First-principles data

## tetragonal Pt4NiCu4(001) slab in I4/mmm, 7.3 Å slab
DFT (LDA) results
work function: 5.2 eV

## monoclinic PdCu4(010) slab in C2/m, 5.5 Å slab
DFT-HSE06 results
remark: doubtful: the k-mesh, or the interpolation on it, may be too coarse
work function: 4.4 eV

## tetragonal Mg4ScZn5(110) slab in P4/mmm, 6.9 Å slab
DFT-PBEsol results
remark: doubtful: the cells may differ in a second way, such as a distortion that only some of them made, so their differences needn't come from the stated change
work function: 4.0 eV

## Mg3Y3PtSi2 in P-62m, (10-10) surface, 12.4 Å film
DFT-HSE06 results
work function: 2.9 eV

## Sc4Zr5 in I4/mmm, (101) surface, 8.1 Å film
WC results
work function: 3.3 eV

## tetragonal MgIrGe(100) slab in P4/nmm, 12.2 Å slab
DFT-PBEsol results
remark: doubtful: the k-mesh, or the interpolation on it, may be too coarse
work function: 4.3 eV

## cubic RhNi3(111) slab in Pm-3m, 6.2 Å slab
rVV10 results
work function: 5.2 eV

## tetragonal AuAg2SiSe4(100) slab in I-42m, 5.8 Å slab
DFT-HSE06 results
work function: 6.2 eV

## trigonal Pd2SnSe3(0001) slab in P-3m1, 5.0 Å slab
DFT-HSE06 results
work function: 4.1 eV

## tetragonal ZrPd2Au(100) slab in I4/mmm, 8.1 Å slab
SCAN+rVV10 results
work function: 4.4 eV

## LaTaSi3, film with its surfaces parallel to the (11-20) planes, ≈9-Å-thick layer, indices in the ordered crystal's lattice basis
DFT-r2SCAN results
work function: 4.4 eV

## Nb5In2 in C2/m, (100) surface, 9.9 Å film
DFT-PBEsol results
work function: 3.8 eV